Computed values

Ba2SrTi3O9 (space group Pmm2) | DFT-PBE (remark: doubtful: the cell's symmetry or starting geometry may have kept it from a lower structure) | average nearest-neighbour interatomic distance 2.078 angstrom | shortest Sr–neighbor distance in the first coordination shell 2.668 angstrom | first-shell Sr bond distance (max.) 3.472 angstrom
CaTiO3 (space group Pm-3m), on the lattice of SrTiO3 | DFT-PBE | average nearest-neighbour interatomic distance 2.135 angstrom | mean distance between the calcium site and the 12 closest atoms 2.788 angstrom
WRuO₅ (space group No. 107), sheared by +1.5% between the [100] and [001] axes | DFT-PBEsol | average nearest-neighbour interatomic distance 1.846 angstrom | shortest W–neighbor distance in the first coordination shell 1.794 angstrom | first-shell W bond distance (max.) 1.868 angstrom
awaruite (FeNi₃), +1% [001] uniaxial strain, lateral dimensions fixed | DFT (LDA) | average nearest-neighbour interatomic distance 2.439 angstrom | shortest Ni–neighbor distance in the first coordination shell 2.439 angstrom | first-shell Ni bond distance (max.) 2.451 angstrom
LaB₁₂Pb (space group No. 123), +2% biaxial strain in (001), no Poisson relaxation | DFT-PBEsol | average nearest-neighbour interatomic distance 1.900 angstrom | shortest La–neighbor distance in the first coordination shell 3.084 angstrom | first-shell La bond distance (max.) 3.114 angstrom
Mn₂HgSSe₂ (space group No. 44), in the HgZn₂SSe₂ lattice | DFT-PBE | average nearest-neighbour interatomic distance 2.472 angstrom | mean distance between the manganese site and the 4 closest atoms 2.479 angstrom
GeSi₂N₄ (space group No. 9), +1.6% [100] uniaxial strain, lateral dimensions fixed | DFT-PBE | average nearest-neighbour interatomic distance 1.771 angstrom | shortest Si–neighbor distance in the first coordination shell 1.737 angstrom | first-shell Si bond distance (max.) 1.797 angstrom
YLaN₂ (space group No. 12), sheared by +2.25% between the [010] and [001] axes | DFT-PBE | average nearest-neighbour interatomic distance 2.482 angstrom | shortest La–neighbor distance in the first coordination shell 2.538 angstrom | first-shell La bond distance (max.) 2.681 angstrom
ordered SnTe₀.₅S₀.₅ (space group No. 123), in the Pb₂TeS lattice | DFT-PBEsol | average nearest-neighbour interatomic distance 3.104 angstrom | mean distance between the tin site and the 6 closest atoms 3.105 angstrom
Ga₃P₂As (space group No. 156), in the Al₃P₂As lattice | DFT (LDA) | average nearest-neighbour interatomic distance 2.363 angstrom | mean distance between the gallium site and the 4 closest atoms 2.381 angstrom
Ga₂In₂Se₃Te (space group No. 156), sheared by +1.5% between the [1-100] and [0001] axes | r2SCAN+D3(BJ) | average nearest-neighbour interatomic distance 2.583 angstrom | shortest Ga–neighbor distance in the first coordination shell 2.438 angstrom | first-shell Ga bond distance (max.) 2.637 angstrom
ZrHf₂GeSi₂N₈ (space group No. 5), +2% [010] uniaxial strain, lateral dimensions fixed | DFT-PBEsol | average nearest-neighbour interatomic distance 1.816 angstrom | shortest Si–neighbor distance in the first coordination shell 1.715 angstrom | first-shell Si bond distance (max.) 1.775 angstrom
Al₅InN₆ (space group No. 156), sheared by +3.6% between the [0001] and [11-20] axes | DFT-PBEsol | average nearest-neighbour interatomic distance 1.907 angstrom | shortest N–neighbor distance in the first coordination shell 1.876 angstrom | first-shell N bond distance (max.) 2.062 angstrom
MoP (space group No. 187), +3.6% [11-20] uniaxial strain, lateral dimensions fixed | DFT-PBE | average nearest-neighbour interatomic distance 2.474 angstrom | shortest P–neighbor distance in the first coordination shell 2.474 angstrom | first-shell P bond distance (max.) 2.493 angstrom
MnCo (space group P-6m2), on the lattice of TiCo | DFT-PBEsol | average nearest-neighbour interatomic distance 2.489 angstrom | mean distance between the manganese site and the 6 closest atoms 2.489 angstrom
ordered GaSe₀.₅S₀.₅, isolated sheet, +1% uniaxial strain along the shortest lattice vector | DFT-PBE | average nearest-neighbour interatomic distance 2.436 angstrom | height difference Δz between the highest and lowest atoms 4.737 angstrom | shortest Se–neighbor distance in the first coordination shell 2.476 angstrom | first-shell Se bond distance (max.) 2.482 angstrom | lateral strain ε_lat (in-plane) -0.241 %
PtReS4 (space group P2/m), on the lattice of PtReSe4 | rev-vdW-DF2 | average nearest-neighbour interatomic distance 2.427 angstrom | mean distance between the sulfur site and the 3 closest atoms 2.446 angstrom
CdZr₃ (space group No. 221), in the Zr₃Al lattice | DFT-PBE | average nearest-neighbour interatomic distance 3.098 angstrom | mean distance between the cadmium site and the 12 closest atoms 3.098 angstrom
CoSc₃C₄ (space group No. 71), +2% biaxial strain in (001), no Poisson relaxation | DFT-PBE | average nearest-neighbour interatomic distance 1.885 angstrom | shortest Co–neighbor distance in the first coordination shell 2.092 angstrom | first-shell Co bond distance (max.) 2.092 angstrom
YLaTe₆, isolated sheet, biaxially strained in plane by +1.5% | DFT-PBEsol | average nearest-neighbour interatomic distance 3.151 angstrom | height difference Δz between the highest and lowest atoms 9.126 angstrom | shortest Y–neighbor distance in the first coordination shell 3.172 angstrom | first-shell Y bond distance (max.) 3.279 angstrom
Nb₂TaHfN₄ (space group No. 25), -1.5% biaxial strain in (001), no Poisson relaxation | DFT (LDA) | average nearest-neighbour interatomic distance 2.158 angstrom | shortest Nb–neighbor distance in the first coordination shell 2.163 angstrom | first-shell Nb bond distance (max.) 2.191 angstrom
SnMg₂GeN₄ (space group No. 7), +1.5% biaxial strain in (100), no Poisson relaxation | DFT-PBE | average nearest-neighbour interatomic distance 1.999 angstrom | shortest Sn–neighbor distance in the first coordination shell 2.072 angstrom | first-shell Sn bond distance (max.) 2.110 angstrom
GaFeO₂Br₂, isolated sheet, in the FeGaO₂Cl₂ lattice | DFT-PBEsol | average nearest-neighbour interatomic distance 2.107 angstrom | height difference Δz between the highest and lowest atoms 5.535 angstrom | mean distance between the bromine site and the 2 closest atoms 2.476 angstrom
ordered Ge₀.₂Si₀.₈C (space group No. 156), in the SnSi₄C₅ lattice | DFT-PBE | average nearest-neighbour interatomic distance 1.949 angstrom | mean distance between the germanium site and the 4 closest atoms 2.002 angstrom